First-principles data

| compound | symmetry | system | functional | remark | result |
|---|---|---|---|---|---|
| amorphous In-Ga oxide (In:Ga = 2:1) | - | O atom (neighbours In at 2.16 Å (which has 5 O), In at 2.18 Å (5 O), In at 2.24 Å (5 O), In at 2.44 Å (6 O); 2.33 Å from the defect) at an O vacancy holding one H (charge +1; as H on metal; the missing O was bonded to 2 In and 1 Ga; nearest metals Ga at 1.9 Å, In at 2.3 Å, In at 2.6 Å, In at 3.2 Å and In at 3.4 Å) | HSE06 ΔSCF on r2SCAN geometries | not checked against measurements; a learned potential made the glass; without the cell's charged background, about 0.2 eV higher per unit of positive charge | O 1s core-level shift (CLS) from the mean O binding energy in the pristine film 0.42 eV |
| monoclinic HfO2(010) sandwiched between W(110) electrodes with 5.6 additional O atoms/nm² | - | O atom (bonded to 2 Hf at 2.05 to 2.17 Å and 2 W at 2.08 to 2.34 Å; 2.4 Å from the defect's centre; 1.8 Å into the monoclinic HfO2(010) from the electrode's outer plane) at interstitial H (1.3 Å outside the electrode's outer plane) in a stack | r2SCAN ΔSCF | atoms' shifts narrowly missed their lab check; one small model of the interface | XPS binding-energy shift of O 1s from the same atom's defect-free value 0.26 eV |
| amorphous GaZnO_x (Ga/Zn = 2/1) | - | Ga atom (with a share of the trapped electrons; neighbours O at 1.88, 1.93 and 1.95 Å; nearest metal Zn at 2.42 Å; 2.78 Å from the defect) at interstitial H (charge -1; as a hydroxyl; nearest metals Ga at 2.4 Å, Ga at 2.6 Å, Ga at 2.8 Å, Ga at 2.9 Å and Ga at 3.1 Å) | DFT-r2SCAN | such values missed their lab check; a learned potential made the glass; metals trap two of the electrons | ⁷¹Ga quadrupole coupling constant (C_Q) -24.0 MHz; EFG asymmetry parameter η 0.20 |
| K-for-Ti substitution in amorphous Ti35Al15N50 | - | site-averaged | PBEsol on r2SCAN geometries | not checked against measurements; a learned potential made the glass; only 1 site gave a value; sites were chosen for an easy hop of the host's atom | vacancy binding energy, E_b, with a neighbouring Ti vacancy (positive if attractive) 1.45 eV; E_m (hop into adjacent Ti vacancy) 0.24 eV |
| bare W(110) slab | - | one impact of a neutral 25 eV Kr atom, normal incidence, impact line 0.87 Å from a top W atom and 0.84 Å from another W atom 2.1 Å below the top, slab at 0 K | r2SCAN molecular dynamics | one trajectory, not a mean | kinetic energy of the remaining atoms at the end of the simulation (383 fs) 3.50 eV; final ΔE_pot (t = 383 fs) 5.26 eV; cumulative energy removed by heat-bath damping at the end of the run (t = 383 fs) 7.29 eV |
| gaseous Sc(NH2)(NEtMe)2 | - | name: amidobis(ethylmethylamido)scandium | ωB97M-V without VV10//ωB97X-D3(BJ) | not checked against measurements | electronic contribution to the mean static polarizability 21.3 Å3 |
| amorphous Ga-Zn oxide (Ga:Zn = 1:5) | - | Zn atom (neighbours O at 1.91, 1.99 and 2.05 Å; H at 1.69 Å; nearest metal Ga at 2.89 Å; 1.69 Å from the defect) at an O vacancy holding one H (charge -1; as H on metal; the missing O was bonded to 1 Ga and 3 Zn; nearest metals Ga at 1.6 Å, Zn at 1.7 Å, Zn at 2.1 Å, Zn at 2.2 Å and Zn at 3.0 Å) | LAK on r2SCAN geometries | such values missed their lab check; a learned potential made the glass; it may ionize in a larger cell; metals trap two of the electrons, and in HSE06 such forms are almost never as stable as charge +1 | ⁶⁷Zn quadrupolar coupling constant C_Q -16.6 MHz; EFG asymmetry parameter η 0.82 |
| gas-phase dissociation GaMe2(iBu) → GaMe(iBu) + CH3 | - | - | CCSD(T)//ωB97X-D3(BJ) | not checked against measurements | 0 K bond dissociation energy 3.26 eV |
| initially bare Mo(100), after adsorbing 7.6 Br per nm² | - | 0.79 nm² cell | r2SCAN+rVV10 | r2SCAN+rVV10's magnetism here may be an artefact | mean Bader charge per added bromine atom bonded to 4 Mo -0.54 e; r(Br-Mo), average bond length for added Br atoms bonded to 4 Mo 2.816 Å |
| Si(001) with an overlayer of SiO2 (model 4) | - | O atom (bonded to 2 Si at 1.63 to 1.64 Å with an angle of 130°; 2.0 Å from the defect's centre; 2.4 Å into the amorphous SiO2 from the interface) at a Si dangling bond (backed by three O) with added F (charge 0; 4.0 Å into the amorphous SiO2 from the interface) in a stack | HSE06 ΔSCF | atoms' shifts narrowly missed their lab check; one small model of the interface | E_B − ⟨E_B⟩ for O 1s (average taken inside the amorphous SiO2 without the defect) -0.12 eV |
| wurtzite zinc oxide | P63mc | Li-vacancy pair (Li_Zn–V_Zn), -1 charge state, S = 1, near-C1 symmetry | DFT-HSE06 | - | total spin population on the Li atoms 0.00 electrons; total spin population on the O atoms 1.98 electrons; total spin population on the Zn atoms 0.03 electrons |
| one Sr atom on a free-standing trigonal-prismatic (1H) MoSe2 monolayer with two adjacent Se top-bottom pairs missing | - | - | r2SCAN+rVV10 | not checked against measurements; leaving the opening costs more | energy barrier for passing through the monolayer from the landing site 0.94 eV |
| the reaction NiCp(NO)* → Ni(Cp)* + NO* on Al/Ni-terminated NiAl(110) precovered with 3.0 (Cp) per nm² | - | 1.64 nm² cell | harmonic transition-state theory on RPBE//rev-vdW-DF2 | any barrier to entering the layer is left out; may be too fast, as any rise to the separated fragments isn't counted | log10(reaction probability per collision from the gas) at 300 °C, site blocking by the layer ignored -16.3 |
| clean (111) surface of iridium | - | band of the Si-H stretch of SiH bonded to Cl and two Ir (one mode per cell) at the reacting site before the step SiH2Cl* → SiH2* + Cl* (earlier: SiH2Cl2 dissociates at its bond to Cl), 1.0 nm² supercell | DFT-PBEsol | one H had left the Si atom beforehand, which the equation doesn't show | average length of the bonds undergoing the stretching vibration 1.494 Å |
| baddeleyite (zirconia) | - | Ge-Ge pair (Ge_Zr–Ge_Zr), charge -1, spin 1/2, about C1 symmetry, nucleus: O with 3 Zr at 2.13 to 2.24 Å and 1 Ge at 2.41 Å, 2.41 Å from the atom with the most spin | DFT-HSE06 | this charge is never the stable one | isotropic ¹⁷O HFCC -50.2 MHz; ¹⁷O dipolar hyperfine coupling T (A∥ = a_iso + 2T) -12.2 MHz; ¹⁷O quadrupole coupling constant -0.74 MHz; EFG asymmetry parameter η 0.89; Voronoi spin population of the atom 0.086 electrons; s contribution to the site's PAW-sphere spin magnetisation 0.006 electrons |
| bare GaAs(110) | - | N atom (bonded to H and 2 C, and to Ga of the surface) of intact adsorbed HNMe2, coverage 0.74 per nm² | r2SCAN on r2SCAN+rVV10 geometries | - | Bader effective charge of nitrogen in the ground state -1.22 e; atoms-in-molecules (AIM) charge on N with the core vacancy present and its charge counted -1.22 e; increase in the adsorbate's Bader electron population with the core hole (an overestimate of the charge transfer) 0.27 |
| bare, unpassivated (110) In0.5Ga0.5As | - | Si atom (in ClH2Si; bonded to 2 H and Cl, and to As of the surface) of reacted SiH2Cl2 (split into ClH2Si (on As) and Cl (on Ga)), surface coverage 0.69 nm⁻² | PBEsol ΔSCF on r2SCAN+rVV10 geometries | not checked against measurements; the alloy is an ordered stand-in; other products may be lower | ΔBE(Si 2p3/2) vs. Si bonded to 2 H and 2 Cl in SiH2Cl2(g) -2.59 eV |
| rhombohedral bismuth selenide | R-3m | Cl-on-Se substitution, substitutional on Wyckoff letter c (multiplicity 6), bismuth coordination number 3, mean neighbour distance 2.85 Å | DFT-HSE06 | - | nearest-neighbour Cl–Bi distance, charge state +1 2.92 Å; distance of the Cl atom from the lattice site, charge +1 0.15 Å |
| H-terminated Ge(111) (one H per surface Ge atom) | - | etch step (*Ge)GeBr3 → *GeBr + GeBr2(g) (GeBr2 leaving), 1.25 nm² supercell | r2SCAN+rVV10 | its k-points omit Γ, so the gap may be too wide | slab HOMO energy vs. vacuum before the reaction step -5.28 eV; energy of the lowest unoccupied state of the initial slab, referenced to vacuum -3.79 eV; top of the slab's occupied states relative to vacuum at the end of the step, with any evolved gas removed -4.98 eV |
| amorphous SiO2 after drying, with 1.4 free OH/nm² and exposed, strained Si centers | - | surface Si atom (bonded to 4 O, and to C of the adsorbate; 1.4 Å below the adsorbate-free surface's top heavy atom) beside intact adsorbed MgCp2, surface coverage 0.69 nm⁻² | HSE06 ΔSCF on r2SCAN+rVV10 geometries | its lab check passed, but had no case like this; one small patch, and a learned potential made the glass; the surface is metastable, as it has a lower form; partly dissociated, with a bond stretched by over 18%; at best metastable, as a reacted form is lower | E_B(Si 2p3/2) (adsorbate-free surface E_vac = 0, calibrated to one experimental line) 108.83 eV; Si 2p3/2 CLS relative to the substrate component -0.02 eV |
| hexagonal La2O3 | P-3m1 | Al on La's site next to F on O's site, charge 0, spin 1/2, on the O site with 6 La at a mean 2.73 Å, about C1 symmetry, nucleus: F with 5 La at 2.56 to 2.91 Å and 1 O at 2.94 Å, part of the defect, 2.72 Å from the atom with the most spin | PBEsol on HSE06 geometries | the cell is far too small for this state; in a test radical the isotropic part was over 25% off the all-electron value | isotropic part of the fluorine-19 hyperfine coupling 7.57 MHz; anisotropic hf coupling A_aniso of ¹⁹F (A∥ = A_iso + 2A_aniso) 0.40 MHz |
| W_Hf near the a-HfO2/monolayer WS2 interface | - | 2.2 Å from interface 1 in a-HfO2, coordinated by 7 O | HSE06+D3(BJ) | one site in one model; its depth differs with its charge; this method missed its lab check | isotropic HFCC (183W) of the atom with the largest spin population, charge state +1 -113.6 MHz |
| protonolysis channel of the gas-phase RuF5 + CH3CH(CH3)OH reaction leading to Ru(CH3CH(CH3)O)F4 + HF | - | - | PBE0-D3(BJ)//ωB97X-D3(BJ) | the same calculation in ωB97M-V missed its lab check on activation energies; the saddle lies below the separated products | 298 K activation enthalpy along the spin-quartet route from the free reactants -94.8 kJ/mol |
| TS of the oxidative addition Ir(CH2CHCH2)(CO)3(g) + CH3OH(g) → IrH(CH2CHCH2)(CH3O)(CO)3(g) | - | along the singlet reaction coordinate | ωB97X-D3(BJ) | - | O-H distance (breaking bond) 1.37 Å; MBO(O–H) for the breaking bond 0.36; r(Ir–O) for the bond being formed 2.15 Å; Mayer bond index for the forming Ir-O bond 0.41; r(Ir–H) for the bond being formed 1.67 Å; Mayer bond index for the forming Ir-H bond 0.53 |
| reactant complex (RC) of the protolysis BBr3(g) + H2O2(g) → BBr2OOH(g) + HBr(g) | - | total electron spin 0 | PBE0-D3(BJ)//ωB97X-D3(BJ) | not checked against measurements | ΔH(298 K) relative to separated reactants -37.3 kJ/mol |
| amorphous CaMgSi2O6 network | - | reaction Si-O + HF → Si-F + H-O of one molecule with one Si-O bond, at one 1.62 Å bond between the attacked Si (bonded to 4 O) and the leaving O (bonded to 1 Si and 2 Mg, at 110° and 120° to the bond), selected for its low transition state | r2SCAN on r2SCAN+rVV10 geometries | not checked against measurements; a learned potential made the glass; other bonds change too; the search is unsure in glasses with a metal | energy of the molecular precursor state relative to the gas-phase molecule plus the empty glass -0.39 eV |
| the reaction Pt(CH3)3(Cp)* → Pt(CH2)(CH3)2(Cp)* + H* on Si-terminated PtSi(011) (axes b < a < c) precovered with 2.5 H per nm² | - | 1.58 nm² cell | r2SCAN+rVV10//rev-vdW-DF2 | the same calculation in rev-vdW-DF2 missed its lab check on clean surfaces' barriers | activation energy from the adsorbed reactant 0.99 eV; ΔΔE_TS (covered − clean, each vs. gas phase) -0.12 eV |
| clean (0001) surface of ruthenium | - | band of the umbrella of CH3 bonded to C (one mode per cell) at the reacting site before the step Et* → CH2=CH2* + H* (earlier: Et is adsorbed alone), 1.0 nm² supercell | r2SCAN+rVV10 | not checked against measurements | I_IR per cell (E ⊥ surface) 0.4 km/mol |
| Si(100)-(2×1), with one F on each dimer atom | - | etch step F(g) → F (on its neighbour Si), with the surface's Si-Si parted (the first reaction of F• near the C-Si back bond of (*Si)2CF2; once the site has reacted with 1 F2; C in place of the reacting Si atom), 1.18 nm² cell | r2SCAN+rVV10 | its electronic state is in doubt; the etchant has already bound at the start; the path was followed in a higher electronic state; the saddle may be that of another motion | change in activation energy on including zero-point energy, with the barrier taken from the path's initial configuration -0.04 eV |
| alpha-Al2O3 | R-3c | Ge on Al's site next to Mg on Al's site, in its lowest form at each charge | HSEsol | the pair may not be bound; not checked against measurements | lowest diagonal component of the elastic dipole tensor in its principal axes, for charge state -2 and a Fermi level at the valence band edge (positive if it swells the crystal) 9.7 eV; second-largest principal value of the elastic dipole tensor P_ij at q = -2 with the Fermi level at the valence band edge (positive sign for expansion) 35.9 eV; maximum principal elastic dipole, charge -2, E_F − E_VBM = 0 (positive for expansion) 39.4 eV |
| (0001) face of beta-Si3N4 carrying 6.0 NH2 sites and 6.0 NH sites per nm² | - | band of the antisymmetric N-H stretch of weakly hydrogen-bonded NH2 bonded to Hf and Si (one mode per cell) at the reacting site before the step N-HfCl2(NH2)* + NH3 → N-HfCl(NH2)2* + HCl (earlier: HfCl4 binds at N-H and loses Cl as HCl, then NH3 replaces the grafted group's Cl with NH2, releasing HCl), 1.5 nm² supercell | r2SCAN+rVV10 | such values missed their lab check in r2SCAN+rVV10 | ω_harm 3582 cm⁻¹; harmonic wavenumber with deuterium substituted for hydrogen 2641 cm⁻¹ |
| rocksalt magnesium oxide | - | Ga-Ga pair (Ga_Mg–Ga_Mg), charge -1, spin 1/2, about C2h symmetry, nucleus: Mg with 6 O at 2.01 to 2.12 Å, 4.24 Å from the atom with the most spin, mean of 4 alike | r2SCAN on HSE06 geometries | this charge is never the stable one; the isotropic part lacks core polarization | isotropic part of the ²⁵Mg hyperfine tensor -2.47 MHz; axial component b of the ²⁵Mg hyperfine tensor (A_∥ = A_iso + 2b) -0.23 MHz |